An N atom (bonded to N and O) of intact adsorbed N2O on adsorbate-free Ir(111) (coverage 0.98 per nm²) was studied in RPBE ΔSCF on r2SCAN+rVV10 geometries (remark: not checked against measurements; at best metastable, as a reacted form is lower), where its core-level N 1s binding-energy shift (relative to N bonded to N and O in gaseous N2O, after adding the adsorbate-free surface's work function) equals -7.59 eV. The removal of one surface atom as YF3(g) on hydroxylated (111) surface of bixbyite Y₂O₃ with 3.1 bridging OH groups per nm², following adsorption of 4.1 HF per nm² (1.94 nm² cell) was studied in HSE06//r2SCAN+rVV10 (remark: not checked against measurements; an upper bound), where its energy cost of removal at the easiest site found, with any ligands abstracted from the surface equals 5.28 eV. Within r2SCAN+rVV10, polar orthorhombic (Pca21) HfO₂ with Gd on 6.25% of the cation sites and compensating vacancies on 1.56% of the O sites ((111) film at +2% biaxial strain, one quasi-random Hf30Gd2O63 cell, single domain, axis 1 the long one and 3 along the polarization as counted from fluorite) (remark: not checked against measurements) is found to have an elastic constant C44 of 83 GPa, an elastic constant C55 of 62 GPa and an elastic constant C66 of 104 GPa. the reaction RuCp2* → Ru(cyclo[CCHCHCHCH])(Cp)* + H* on Ru(10-11) was studied in harmonic transition-state theory on optB88-vdW//rev-vdW-DF2 (remark: the same calculation in rev-vdW-DF2 missed its lab check on barriers), where its log10 kf(200 °C) in s⁻¹ equals 9.6, its log10 kf(300 °C) in s⁻¹ equals 10.2, its log10 kf(400 °C) in s⁻¹ equals 10.6, its log10 of the reverse rate constant in s⁻¹ at 300 °C, per site at unit coverages equals -16.1 and its log10 of the reactive sticking probability at 300 °C equals 0.0. Within PBEsol on r2SCAN+rVV10 geometries, rutile-phase TiO₂ containing 2 Y in place of Ti and 1 vacant O site per 8 formula units (lowest arrangement found, (001) film at +2% biaxial strain, space group Imm2, the ideal rutile cell's axes a ≤ b) (remark: not checked against measurements) is found to have a mean Born dynamical charge of oxygen in the a direction of -2.58 e, an average Z*bb(O) of -2.58 e and a mean Born effective charge Z*cc of O of -3.01 e. Within LAK on r2SCAN geometries, an In atom (neighbours O at 2.02, 2.09 and 2.16 Å; nearest metal In at 3.21 Å; 1.88 Å from the defect) with the most spin in its sphere at an O vacancy (charge +1; the missing O was bonded to 3 In; nearest metals In at 1.9 Å, In at 2.1 Å, In at 2.3 Å, In at 3.4 Å and In at 3.4 Å) in a-InGaO (In:Ga = 2:1) (remark: a learned potential made the glass; this form is never the stable one in HSE06) is found to have a s-like net spin within the atom's PAW radius of 0.102 electrons, a p-electron spin moment of the atom within its PAW sphere of 0.085 electrons and a d spin density integrated over the atom's PAW sphere of 0.002 electrons. Within HSE06 ΔSCF on r2SCAN geometries, the V_O-La_Hf associate in monoclinic HfO₂ (charge +1, on the O site with 3 Hf at 2.04 to 2.14 Å, atom: O with 4 Hf at 2.10 to 2.42 Å, 2.1 Å from the defect) (remark: such values missed their lab check) is found to have an O 1s core-level shift relative to the same site in the perfect crystal of 0.77 eV and an O 1s core-level shift with respect to the site-averaged pristine bulk value of 1.03 eV. Within r2SCAN+rVV10, bilayer α-In₂Se₃ with AcBbA BcCaB stacking (tetrahedral sides facing each other) (sites lettered from the bottom, anions in capitals) (remark: not checked against measurements; a layer's own planes slip at some shifts, so it may keep its form only by symmetry) is found to have a d_int (distance between the layers' facing atomic planes) of 3.130 angstrom, a dipole potential step (upper vacuum relative to lower vacuum) of -0.7 mV, a frequency of the shearing vibration between rigid layers of 11.9 cm^-1, a LB mode frequency (rigid-layer approximation) of 21.1 cm^-1, a difference in mean electrostatic potential at the atomic sites (upper layer minus lower) of -1.3 mV and a net number of electrons transferred per unit area from the lower layer to the upper layer of 0.34 ×10¹² cm⁻². Within transition-state theory on HSE06-D3(BJ)//r2SCAN+rVV10, (1-ethyl-1,4-cyclohexadiene)(ethylbenzene)ruthenium adsorbed on a full inhibitor layer of acetic acid (bound by AcOH + OH* → C2H3O2* + H2O; 3.4 per nm²), less one molecule per cell, on a-SiO₂ (4.1 OH/nm²) (1.45 nm² cell, gas at 10 Pa) (remark: not checked against measurements; crowded by its periodic images; one patch of a glass that a learned potential made; the slab has a lower form; with estimated vibrations) is found to have a common logarithm of the fraction of sites occupied by the intact molecule at equilibrium at 250 °C, disregarding reactions of -7.4. SiCl₃CH₂CHCH₂(ads) → CH₂CHCH₂(ads) + SiCl₃(ads) on CoSi₂(111) with Si termination was studied in RPBE//rev-vdW-DF2 (remark: not checked against measurements), where its reaction energy at infinite separation of the adsorbed species equals -0.57 eV. rutile-phase TiO₂ containing 4 F in place of O and 1 vacant Ti site per 8 formula units (lowest arrangement found, stress-free, space group C2/m, the ideal rutile cell's axes a ≤ b) was studied in PBEsol on r2SCAN+rVV10 geometries (remark: not checked against measurements), where its mean Born dynamical charge of titanium in the a direction equals 5.79 e, its average Z*bb(Ti) equals 5.79 e, its mean Born effective charge Z*cc of Ti equals 6.53 e, its mean Born dynamical charge of oxygen in the a direction equals -2.90 e, its average Z*bb(O) equals -2.90 e and its mean Born effective charge Z*cc of O equals -3.16 e. A vacancy of Hf in HfZrO4 (Pc) (polar orthorhombic phase, Hf and Zr in alternate (001) planes, charge -1, spin 1/2, about C1 symmetry, nucleus: Zr with 7 O at 2.02 to 2.42 Å, 2.42 Å from the atom with the most spin) was studied in HSE06 hybrid DFT (remark: the state is in doubt), where its ⁹¹Zr quadrupole coupling constant CQ equals -53.9 MHz, its asymmetry parameter of the electric-field-gradient (EFG) tensor equals 0.32, its spin-up minus spin-down electron count in the atom's Voronoi cell equals 0.001 electrons, its atomic p spin population ρp (PAW sphere) equals 0.001 electrons and its d-projected spin magnetization within the atom's PAW sphere equals -0.001 electrons. Within ωB97M-V/C-PCM//B3LYP-D4, the aqueous oxidation of the Si-Si bond of SiH2(OH)-SiH2F (a cluster model of silicon) by H2O2 (3 further explicit waters, etchant at 1 mol/L, multistep oxidation) (remark: this method missed its lab check) is found to have a maximum Gibbs energy rise from the reactants or any minimum to a later transition state at 25 °C of 72.1 kJ mol⁻¹ and a log10 of the pseudo-first-order Eyring rate constant per bond in s⁻¹ at 25 °C and 1 mol/L etchant of 0.2. the gas-phase reaction Sc2(N(CH3)2)6 → 2 Sc(N(CH3)2)3 was studied in PBE0-D3(BJ) (remark: not checked against measurements), where its enthalpy of dissociation at 298 K equals 248.7 kJ mol⁻¹ and its reaction entropy at 298 K and 1 bar equals 194 J/(mol K). Within DFT (PBEsol), the [33̄1] step on the (110) surface of MoSi₂ (C11b structure, unreconstructed, one layer high, from the vicinal (5 4 -3) surface with terraces 10.2 Å wide) is found to have a drop in ledge energy per repeat length on geometry optimization of 256 meV, a number of extra broken bonds per step period relative to the terraces (3.13 Å cutoff) of 6, a period along the step edge of 7.82 angstrom and a height difference between adjacent terraces of 2.26 angstrom. Within HSE06 ΔSCF on r2SCAN+rVV10 geometries, a Cl atom (bonded to Hf, and to Ga of the surface; one of 2 alike) of intact adsorbed HfCl4 on pristine GaAs (110) facet (coverage 0.74 per nm²) (remark: not checked against measurements) is found to have a Cl 2p3/2 XPS chemical shift referenced to the Cl atom bonded to Hf in the free HfCl₄ molecule of -2.18 eV.